learned potential, on a structure that it relaxed and DFT didn't run on Mn5Al8(3 1 -2) (C2/m), slab: large finished: MLIP adsorption energy of F (MLIP-relaxed structure, no DFT relaxation) = -1.18 eV